Computed values

Task: estimate the r²SCAN+rVV10 result for Pt₅Pd₂Ba₁₃ in C2/m.
Answer: computed band gap 0.00 eV